We ran DFT (PBEsol) on monoclinic Cu2Ga2S3Te (space group C2) and found that its ΔHf is -0.49 eV/atom.
We ran r2SCAN meta-GGA on tetragonal rubidium copper gold carbide (Rb2CuAuC4) (space group P4/mmm) and found that its Voigt–Reuss–Hill shear modulus is 16.17 GPa, its E_Hill is 41.93 GPa, its single-crystal elastic constant C11 is 27.34 GPa, its single-crystal elastic constant C12 is 15.65 GPa and its single-crystal elastic constant C13 is 0.75 GPa.
When CrTaN2 (space group Cm) is calculated with DFT (PBEsol), the average nearest-neighbor distance at the 6-coordinate Ta site is 2.183 angstrom.
When Cu2Ag7 (space group P-31m) (at 12 GPa) is calculated with r2SCAN meta-GGA, the N(E) within ~0.2 eV of EF is 0.217 states/eV per atom.
When Ni7Sb (space group Fm-3m) is calculated with rSCAN, the N(E) within ~0.2 eV of EF is 1.150 states/eV per atom, the spin polarization P close to the Fermi level is -65.17 % and the largest local spin magnetic moment μ_spin is 0.851 μB.
When CdO (space group Fm-3m) is calculated with optB88-vdW, the N(E) within ~0.4 eV of EF is 0.321 states/eV per atom, the Voigt–Reuss–Hill shear modulus is 59.01 GPa, the E_Hill is 156.4 GPa, the Poisson's ratio from the Hill-averaged bulk and shear moduli is 0.326, the polycrystalline P-wave velocity is 5.324 km s⁻¹ and the speed of sound (shear waves, polycrystal) is 2.708 km s⁻¹.
When trigonal CaCd2AsSb (space group P3m1) (on the lattice of CaMg2AsSb) is calculated with PET-OMat-S (machine-learned potential), the Voigt–Reuss–Hill shear modulus is 23.36 GPa, the E_Hill is 60.35 GPa, the single-crystal elastic constant C11 is 87.53 GPa, the single-crystal elastic constant C12 is 36.90 GPa, the single-crystal elastic constant C13 is 29.12 GPa and the single-crystal elastic constant C33 is 72.82 GPa.
When hexagonal barium silver silicide (BaAg2Si) (space group P63/mmc) is calculated with LAK, the N(E) within ~0.2 eV of EF is 0.399 states/eV per atom.
When B4SbAsP2 (space group Pm) (+1.5% shear strain between [010] and [001]) is calculated with GLLB-SC, the CBM effective mass is 0.31 m_e.
We ran HSE06 hybrid DFT on TlSbTe2 (space group R-3m) (at 1.5 GPa) and found that its calculated band gap is 0.27 eV.
When Pt5Co2Sn (space group I4/mmm) is calculated with DFT (PBEsol), the V/N is 14.5 Å³ per atom.
When rhombohedral potassium thallium lead bromide (KTlPb2Br6) (space group R3) is calculated with DFT (PBEsol), the V/N is 37.2 Å³ per atom.
We ran DFT (PBEsol) on orthorhombic In5N2Sb3 (space group Imm2) (+1.6% uniaxial strain along [010]) and found that its V/N is 23.1 Å³ per atom.
We ran MS1 on rhombohedral intermetallic NiAgCu5 (space group R3m) (remark: doubtful: it includes the strain energy of another functional's geometry) and found that its ΔHf is 0.11 eV/atom.
When tetragonal intermetallic FeCoSn4 (space group I422) is calculated with DFT (PBEsol), the cell parameter a is 6.316 angstrom, the c-axis lattice parameter is 5.375 angstrom, the calculated density is 9.133 g cm⁻³ and the mean nearest-neighbor separation is 2.704 angstrom.
When Sn3Zn4SeTe6 (space group C2/m) is calculated with DFT (PBEsol), the calculated band gap is 0.00 eV.
We ran DFT (PBEsol) on orthorhombic BaGa2O4 (barium gallate) (space group Pnma) and found that its ΔHf is -2.13 eV/atom.
We ran DFT (PBEsol) on Pb4GeSe5 (space group I4) and found that its mh* (harmonic average over directions) is 0.309 m_e.
When tetragonal Be2Cd3SSe4 (space group I-4m2) (+1.5% biaxial strain in the (001) plane) is calculated with mBJ, the CBM effective mass is 0.22 m_e.
We ran TASK on CdGeO3 (space group R-3c) and found that its CBM effective mass is 0.25 m_e.
We ran r2SCAN+D3(BJ) on Be2F3I (space group Cm) and found that its CBM effective mass is 0.48 m_e.
When Ta2O5 (space group C2/m) (-0.75% biaxial strain in the (010) plane) is calculated with HSE06 hybrid DFT, the CBM effective mass is 0.70 m_e.
When tetragonal molybdenum iridium silicide (MoIr5Si4) (space group P4/mmm) is calculated with HSE06 hybrid DFT, the min. optical phonon freq. at Γ (imag. as negative) is -38.32 1/cm.
When orthorhombic niobium tungsten hafnium telluride (NbWHf2Te8) (space group Pmm2) is calculated with MS0, the calculated band gap is 0.00 eV.